Simulation summary

Q: What does HSE06 ΔSCF on r2SCAN+rVV10 geometries give for an O atom (bonded to C and Si, and to Si of the surface; O-C 1.44 Å, O-Si 1.92 Å, O-surface Si 1.75 Å) of intact adsorbed Si(nPr)(OMe)3 on dried a-SiO2 slab with a free OH coverage of 1.4 nm⁻² and strained Si exposed at the surface (coverage 0.69 per nm²) (remark: not checked against measurements; one small patch, and a learned potential made the glass; the surface is metastable, as it has a lower form)?
A: The core-level O 1s binding-energy shift (relative to O bonded to C and Si in gaseous Si(nPr)(OMe)3) is 1.62 eV.

Q: What does transition-state theory on ωB97M-V//r2SCAN+rVV10 with a CCSD(T) cluster correction give for the etch step (*Si)2(*SiH)SiF + HF(g) → (*Si)2SiF2 + *SiH2 (HF breaking the Si-Si dimer bond) on Si(100)-(2×1), with one H on each dimer atom (1.18 nm² cell) (remark: r2SCAN+rVV10 missed its lab check on barriers)?
A: The log10 of the rate of crossing the barrier in s⁻¹ (from the gas at 1 Torr, per free site, 25 °C) is -19.7, the log10 of the rate of crossing the barrier in s⁻¹ (from the gas at 1 Torr, per free site, 250 °C) is -9.9, the log10 of the rate of crossing the barrier in s⁻¹ (from the gas at 1 Torr, per free site, 600 °C) is -4.5, the log10 of the rate constant of crossing the barrier in s⁻¹ (from the adsorbed state, 25 °C) is -15.5, the log10 of the rate constant of crossing the barrier in s⁻¹ (from the adsorbed state, 250 °C) is -3.5 and the log10 of the rate constant of crossing the barrier in s⁻¹ (from the adsorbed state, 600 °C) is 2.9.

Q: What does HSE give for a Si dangling bond (backed by two Si and one O) near the interface of La-doped HfO2/SiO2 on Si(001) (0.5 Å into the Si from interface 1, the upper (001) face of Si against SiO2, total charge 0, reaction: Si• + H2 → Si-H + H) (remark: one path at one site in one model; the released atom ends up bonded, not free; may include a change elsewhere in the stack; this method missed its lab check)?
A: The forward barrier is 0.93 eV.

Q: What does transition-state theory on r2SCAN+rVV10 give for dichlorobis(cyclopentadienyl)hafnium adsorbed on a full inhibitor layer of acetic acid (bound by AcOH + NH2* → C2H3O2* + NH3; 4.3 per nm²) on a-Si3N4 slab terminated by NH2 (4.3 nm⁻²) and NH (4.3 nm⁻²) (1.16 nm² cell, gas at 10 Pa) (remark: not checked against measurements; one patch of a glass that a learned potential made; the slab has a lower form; with estimated vibrations)?
A: The log10 of the equilibrium fractional coverage by the intact molecule, ignoring reactions (250 °C) is -5.8.

Q: What does harmonic transition-state theory on RPBE//rev-vdW-DF2 give for cleavage of fluorine from surface-bound TaF5, with TaF4 and F both staying adsorbed, on Al3Ta(110) terminated by aluminum?
A: The log10 of the forward rate constant in s⁻¹ (200 °C) is 12.2, the log10 of the forward rate constant in s⁻¹ (300 °C) is 12.3, the log10 of the forward rate constant in s⁻¹ (400 °C) is 12.4, the log10 of the backward rate constant in s⁻¹ (300 °C, per site at unit coverages) is 9.1 and the log10 of the reaction probability per collision from the gas (300 °C) is 0.0.

Q: What does rev-vdW-DF2 give for the reaction Ir(MeCp)(cod)* → Ir(cyclo[CCH2CH2CHCHCH2CH2CH])(MeCp)* + H* on Ir(211) (cod: 1,5-cyclooctadiene) (remark: this method missed its lab check)?
A: The activation barrier from the adsorbed reactant is 0.33 eV and the energy of the transition state relative to the gas-phase reactant is -4.04 eV.

Q: What does scalar-relativistic r2SCAN give for an isolated neutral C–Ba atom pair (lowest electronic state found)?
A: The energy of the next electron configuration found above the lowest (0.15 Å apart) is 0.15 eV, the energy of the next electron configuration found above the lowest (0.2 Å apart) is 0.14 eV, the energy of the next electron configuration found above the lowest (0.25 Å apart) is 0.15 eV, the energy of the next electron configuration found above the lowest (0.5 Å apart) is 0.68 eV, the energy of the next electron configuration found above the lowest (0.7 Å apart) is 0.81 eV and the energy of the next electron configuration found above the lowest (1.6 Å apart) is 0.98 eV.

Task: estimate the ωB97X-D3(BJ) result for gaseous TaCl5(C2H4)⁻ (doublet, anion of: pentachloro(ethylene)tantalum).
Answer: Hirshfeld charge on the Ta atom 0.43 e, least positive Hirshfeld charge on one Cl atom -0.31 e, most positive Hirshfeld charge on one Cl atom -0.24 e, Hirshfeld charge on the ethylene ligand -0.07 e, Hirshfeld spin population on the Ta atom 0.61 and lowest Hirshfeld spin population on one Cl atom 0.00

Task: estimate the r²SCAN result for an In atom (bonded to 5 O and 1 H; to 5 O without the defect; 2.21 Å from the defect) at an O vacancy holding one H (charge -1; as H on metal; the missing O was bonded to 1 In, 1 Ga and 1 Zn; nearest metals Ga at 2.0 Å, In at 2.1 Å, Zn at 2.4 Å, In at 3.2 Å and Zn at 3.5 Å) in amorphous 1:1:4 indium-gallium-zinc oxide (remark: such values missed their lab check, which had only other elements; a learned potential made the glass; it may ionize in a larger cell; metals trap two of the electrons, and in HSE06 such forms are almost never as stable as charge +1).
Answer: quadrupole coupling C_Q of ¹¹⁵In -265 MHz and field-gradient asymmetry η 0.15

Task: estimate the HSE result for the point defect Zn_Al in wurtzite AlN (net spin 1 μB at charge 0 and 0 μB at charge -1).
Answer: mass-weighted displacement ΔQ between the charge states (0/-1) 1.56 amu^½ Å and largest displacement of an atom between the charge states (0/-1) 0.16 Å

Q: What does r2SCAN-D4//ωB97X-D3(BJ) give for Mo(CO)5 + Si2H6 → Mo(SiH3)2(CO)5 (gas phase, oxidative addition) (remark: the same calculation in ωB97M-V missed its lab check on transition metals' reaction enthalpies; the bond is only partly broken in the product)?
A: The reaction enthalpy at 298 K is -53.2 kJ/mol.

Q: What does CCSD(T)//ωB97X-D3(BJ) give for the gas-phase dissociative electron attachment e⁻ + LaH(NHMe)2 → LaH(NHMe) + NHMe⁻ (remark: not checked against measurements)?
A: The thermochemical threshold energy at 0 K is 3.36 eV.

Task: estimate the optB88-vdW//rev-vdW-DF2 result for the reaction HCN* → CH* + N* on Si-terminated tetragonal MoSi2(112) precovered with 16.9 Si per nm² (1.24 nm² cell) (remark: the same calculation in rev-vdW-DF2 missed its lab check on clean surfaces' barriers; the surface itself rearranges; the layer rearranges into a lower form than its reference; the layer has a lower arrangement that the search missed; the barrier may be too high, as the path starts above the reactants' lowest state; counts from the reactant's rearranged layer; the top may be too high, as its layer is in a higher form than the reactant's).
Answer: activation barrier from the adsorbed reactant 1.15 eV and reverse activation barrier from the separately adsorbed products 1.59 eV

Q: What does GGA-PBEsol give for the band of the antisymmetric deformation of CH3 bonded to Si (6 modes per cell) at the reacting site after the step Ge-H* + SiMe3(NMe2) → Ge-SiMe3* + HNMe2 on Ge(100)-(2×1), with one H on each dimer atom (1.3 nm² cell) (remark: the product may have lower forms)?
A: The harmonic wavenumber (intensity-weighted mean) is 1375 cm-1.

Task: estimate the HSE result for a substitutional fluorine impurity (F_O) in amorphous In-Ga-Zn-O of composition In:Ga:Zn = 4:1:1 (at an O site originally bonded to In at 2.05 Å, In at 2.18 Å, In at 2.26 Å, In at 2.46 Å, Fermi level at the conduction band minimum, against ½F2 and ½O2) (remark: a learned potential made the glass; not checked against measurements; one site in one model).
Answer: formation energy (charge +1) -1.64 eV and formation energy (charge -1) 0.72 eV

Q: What does transition-state theory on rev-vdW-DF2//r2SCAN+rVV10 give for the reaction OH* + Hacac → acac* + H2O (Hacac = acetylacetone (enol)) on amorphous WO3 with 4.1 OH/nm² (model of the native oxide on W) (1.46 nm² cell, gas at 10 Pa) (remark: not checked against measurements; one patch of a glass that a learned potential made; other bonds change too; with estimated vibrations)?
A: The Arrhenius activation energy of desorption of the gaseous product (250 °C) is 0.43 eV and the log10 of the rate constant of desorption of the gaseous product in s⁻¹ (250 °C) is 12.3.